DFT (r2SCAN) gives amorphous indium tin zinc oxide (In:Sn:Zn = 1:1:1 in atomic ratio) with interstitial hydrogen (150-atom supercell, sample 4) (remark: a learned potential made the glass; not checked against measurements; the RPA puts such levels lower in energy) a thermodynamic transition level (+1/-1) below E<sub>C</sub> (most favorable site per charge state, only hydride configurations at q = -1) of -1.44 eV.

DFT (r2SCAN) predicts that amorphous indium gallium zinc oxide (In:Ga:Zn = 3:1:1 in atomic ratio) with interstitial oxygen (site hosting a peroxo group at defect charge 0, one O having Zn and In neighbors at 1.99 and 2.18 Å respectively, its partner three In at 2.15, 2.24 and 2.64 Å) (remark: a learned potential made the glass; not checked against measurements, and a related check on crystals missed; the RPA puts such levels lower in energy; one site in one model; includes a lasting rearrangement of the glass) has a (-2/0) CTL below the CBM of 0.39 eV.

DD-PBE0 gives Cl on O's site in amorphous InGaZnO4 (cooled at 270 K/ps) (at an O site originally bonded to Ga at 1.87 Å, Zn at 2.03 Å, Zn at 2.05 Å, In at 2.26 Å) (remark: a learned potential made the glass; not checked against measurements; one site in one model; one of its charges may have a lower form; includes a lasting rearrangement of the glass) a (-1/+1) CTL below the CBM of 0.05 eV.

HISS gives interstitial O in amorphous In-Ga-Zn oxide (In:Ga:Zn = 2:1:2) (at a site where it rests at charge 0 as a peroxide ion, with O bonded to Zn at 1.94 Å, Zn at 1.95 Å, and O bonded to Ga at 1.90 Å, Zn at 2.10 Å) (remark: a learned potential made the glass; not checked against measurements, and a related check on crystals missed; a single hole may be bound too weakly; one site in one model; includes a lasting rearrangement of the glass; a lower form of another sort isn't counted) a (-1/0) CTL below the CBM of 0.56 eV.

hybrid DFT (HSE06) gives a sulfur substitutional on oxygen in monoclinic ZrO<sub>2</sub> (space group No. 14) (4e site, 3 Zr + 1 O neighbors, mean distance 2.21 Å) (remark: a charge may not be stable; the host's gap may be too narrow) a (-2/0) CTL below the CBM of 0.04 eV.

hybrid DFT (HSE06) gives interstitial H in amorphous In-W-Zn oxide (In:W:Zn = 3:1:2) (mean over samples) (remark: a learned potential made the glass; not checked against measurements; the RPA puts such levels lower in energy; single trapped electrons weren't searched, and may be lower in hybrids) a thermodynamic transition level (+1/-1) below E<sub>C</sub> (most favorable site per charge state, only hydride configurations at q = -1) of -0.35 eV and an E<sub>c</sub> − E(+1/-1), lowest-energy site for each charge state of 0.10 eV.

DFT (r2SCAN) gives interstitial H in non-crystalline In-Si oxide of metal ratio In:Si = 5:1 (155-atom supercell, sample 1) (remark: a learned potential made the glass; not checked against measurements; the RPA puts such levels lower in energy; the trap may ionise in a larger cell) an E<sub>c</sub> − E(+1/-1), lowest-energy site for each charge state of -0.82 eV.

DFT (r2SCAN) predicts that interstitial H in amorphous In-W oxide (In:W = 5:1) (165-atom sample no. 3) (remark: a learned potential made the glass; not checked against measurements; the RPA puts such levels lower in energy) has a thermodynamic transition level (+1/-1) below E<sub>C</sub> (most favorable site per charge state, only hydride configurations at q = -1) of -0.73 eV and an E<sub>c</sub> − E(+1/-1), lowest-energy site for each charge state of -0.25 eV.

DD-PBE0 gives interstitial H in non-crystalline In-W oxide of metal ratio In:W = 14:1 (156-atom supercell, sample 3) (remark: a learned potential made the glass; not checked against measurements) a thermodynamic transition level (+1/-1) below E<sub>C</sub> (most favorable site per charge state, only hydride configurations at q = -1) of -0.99 eV and an E<sub>c</sub> − E(+1/-1), lowest-energy site for each charge state of -0.71 eV.

hybrid DFT (HSE06) predicts that amorphous indium gallium zinc oxide (In:Ga:Zn = 4:2:3 in atomic ratio) with interstitial oxygen (site hosting a peroxo group at defect charge 0, one O having Zn and In neighbors at 1.91 and 2.18 Å respectively, its partner three In at 2.22, 2.28 and 2.31 Å) (remark: a learned potential made the glass; not checked against measurements, and a related check on crystals missed; a single hole may be bound too weakly; one site in one model; a lower form of another sort isn't counted) has a (-1/0) CTL below the CBM of 0.75 eV, a (-2/-1) CTL below the CBM of 1.41 eV, a (-1/0) CTL above the VBM of 1.39 eV and a (-2/-1) CTL above the VBM of 0.72 eV.

DFT (r2SCAN) predicts that Cl on O's site in amorphous In-Ga-Zn oxide (In:Ga:Zn = 2:2:1) (at an O site originally bonded to Ga at 1.93 Å, In at 2.09 Å, Zn at 2.15 Å, In at 2.15 Å) (remark: a learned potential made the glass; not checked against measurements; one site in one model; one of its charges may have a lower form; in a larger cell the conduction band may take its electrons; includes a lasting rearrangement of the glass) has a (-1/+1) CTL below the CBM of -0.69 eV.

DD-PBE0 predicts that oxygen vacancy in amorphous In–Ga–Zn–O (In:Ga:Zn = 2:1:1) (mean value over the sites) (remark: a learned potential made the glass; not checked against measurements; some of its traps are shallow in r2SCAN, and may ionise in a larger cell) has a (0/+2) CTL below the CBM of 0.07 eV.

HSE06 (relaxed in HSE06) gives interstitial O in amorphous In-Ga-Zn oxide (In:Ga:Zn = 2:3:1) (at a site where it rests at charge 0 as a peroxide ion, with O bonded to Ga at 1.97 Å, In at 2.33 Å, In at 2.57 Å, and O bonded to In at 2.28 Å, In at 2.43 Å) (remark: a learned potential made the glass; not checked against measurements, and a related check on crystals missed; one site in one model) a (-1/0) CTL below the CBM of 0.92 eV, a (-2/-1) CTL below the CBM of 1.55 eV, a (-2/0) CTL above the VBM of 1.66 eV, a (-1/0) CTL above the VBM of 1.98 eV and a (-2/-1) CTL above the VBM of 1.35 eV.

HISS predicts that oxygen vacancy point defect in non-crystalline In<sub>2</sub>O<sub>3</sub> (180-atom supercell, sample 2) (remark: a learned potential made the glass; not checked against measurements) has an E<sub>c</sub> − E(+2/0), lowest-energy site for each charge state of -0.54 eV.

HISS gives the N dopant at the O site of amorphous Ga-Zn-O with cation ratio Ga:Zn = 1:1 (mean value over the sites) (remark: a learned potential made the glass; not checked against measurements, and a related check on crystals missed) a (-1/+1) CTL below the CBM of 1.84 eV and a (-1/+1) CTL above the VBM of 2.02 eV.

DD-PBE0 predicts that a-InGaZnO (In:Ga:Zn = 1:4:1) with one O atom replaced by F (at the oxygen site bound to gallium at 1.81 and 1.91 Å and to indium at 2.12 Å before defect formation) (remark: a learned potential made the glass; not checked against measurements; one site in one model; one of its charges may have a lower form) has a (-1/+1) CTL below the CBM of -0.46 eV.

HSE06 (relaxed in HSE06) predicts that interstitial O in non-crystalline Ga-Zn oxide of metal ratio Ga:Zn = 5:1 (site hosting a peroxide (O₂²⁻) unit at defect charge 0, one O lying 1.92 and 2.02 Å from two Ga atoms, the other 1.99 Å from Zn and 2.05 Å from Ga) (remark: a learned potential made the glass; not checked against measurements, and a related check on crystals missed; the RPA puts such levels lower in energy; one site in one model) has a (-2/0) CTL below the CBM of 1.92 eV.

HSE06 (relaxed in HSE06) gives interstitial O in non-crystalline In-Zn oxide of metal ratio In:Zn = 5:1 (site where the 0 charge state forms a peroxide anion, one O coordinated to three In at 2.19, 2.20 and 2.64 Å, the other to two In at 2.13 and 2.29 Å) (remark: a learned potential made the glass; not checked against measurements, and a related check on crystals missed; the RPA puts such levels lower in energy; one site in one model; includes a lasting rearrangement of the glass) a (-2/0) CTL below the CBM of 0.59 eV.

HISS predicts that an interstitial O2 molecule in amorphous In-Zn oxide (In:Zn = 1:1) (at a site beside a void where it rests at charge 0 as a triplet O2 molecule, with O bonded to Zn at 2.30 Å, In at 2.46 Å, and O bonded to Zn at 2.47 Å) (remark: a learned potential made the glass; not checked against measurements, and a related check on crystals missed; one site in one model; includes a lasting rearrangement of the glass) has a (-2/-1) CTL below the CBM of 1.54 eV.

HISS predicts that amorphous indium gallium zinc oxide (In:Ga:Zn = 3:2:1 in atomic ratio) with interstitial oxygen (where the defect of charge 0 is a peroxide species, first O coordinated to Ga at 1.88 Å and In at 2.26 Å, second to In at 2.10 and 2.24 Å) (remark: a learned potential made the glass; not checked against measurements, and a related check on crystals missed; one site in one model) has a (-2/0) CTL below the CBM of 1.23 eV and a (-2/0) CTL above the VBM of 2.14 eV.

hybrid DFT (HSE06) gives a boron substitutional on oxygen in rhombohedral TiBaO<sub>3</sub> (remark: not converged with the cell's size; a charge may not be stable; the carriers may be the host's own; the host's gap is unsure) a (-3/-2) CTL below the CBM of 0.32 eV.

hybrid DFT (HSE06) gives interstitial O<sub>2</sub> in amorphous In-Ga-O (In:Ga = 1:5) (mean over near-void sites) (remark: a learned potential made the glass; not checked against measurements, and a related check on crystals missed) a (-2/0) CTL below the CBM of 0.88 eV, a (-1/0) CTL below the CBM of 1.07 eV and a (-2/-1) CTL below the CBM of 0.70 eV.

DD-PBE0 predicts that amorphous indium gallium zinc oxide (In:Ga:Zn = 2:1:3 in atomic ratio) with interstitial oxygen (at a site where it rests at charge 0 as a peroxide ion, with O bonded to Zn at 1.98 Å, Zn at 2.06 Å, Zn at 2.07 Å, and O bonded to Zn at 1.92 Å, In at 2.20 Å) (remark: a learned potential made the glass; not checked against measurements, and a related check on crystals missed; a single hole may be bound too weakly; one site in one model) has a (-1/0) CTL below the CBM of 0.74 eV, a (-2/-1) CTL below the CBM of 1.53 eV, a (-1/0) CTL above the VBM of 2.27 eV and a (-2/-1) CTL above the VBM of 1.49 eV.

HISS gives a-InGaZnO (In:Ga:Zn = 5:1:6) with one O atom replaced by Cl (O site originally coordinated by Ga (1.87 Å) and three Zn (2.02, 2.10 and 2.14 Å)) (remark: a learned potential made the glass; not checked against measurements; one site in one model; one of its charges may have a lower form; may include the glass's own relaxation; includes a lasting rearrangement of the glass) a (-1/+1) CTL below the CBM of -0.86 eV.